Calculated properties

## In3Ga5P5As3 (Pmm2)
MACE-MPA-0 (machine-learned potential) results
lowest q = 0 optical phonon frequency ν_opt (minus sign if imaginary): 38.36 cm⁻¹

## IrSF (P3m1, No. 156)
PET-MAD-S 1.6+D3(BJ) (machine-learned potential) results
lowest q = 0 optical phonon frequency ν_opt (minus sign if imaginary): 231.2 cm⁻¹

## Ag5Al2 (I4/mmm, No. 139)
PET-OMat-S (machine-learned potential) results
lowest q = 0 optical phonon frequency ν_opt (minus sign if imaginary): 56.36 cm⁻¹

## BaSiS3 (C2/m)
PBEsol results
lowest q = 0 optical phonon frequency ν_opt (minus sign if imaginary): 56.09 cm⁻¹
relative permittivity εr (electronic contribution, averaged over directions): 5.320
long-wavelength refractive index n∞ averaged over polarisation directions: 2.307

## C16H8N2 (P-1), at 2 GPa
PET-OMat-S+D3(BJ) (machine-learned potential) results
lowest q = 0 optical phonon frequency ν_opt (minus sign if imaginary): 80.89 cm⁻¹

## Pb6Se5Te (P-3m1, No. 164)
PET-OMAD-S (machine-learned potential) results
lowest q = 0 optical phonon frequency ν_opt (minus sign if imaginary): 26.50 cm⁻¹

## ScTiRh2 (P4/mmm, No. 123)
PET-OMat-S (machine-learned potential) results
lowest q = 0 optical phonon frequency ν_opt (minus sign if imaginary): 90.02 cm⁻¹

## AlWTiHf2N5 (Imm2)
MACE-MPA-0 (machine-learned potential) results
lowest q = 0 optical phonon frequency ν_opt (minus sign if imaginary): 60.38 cm⁻¹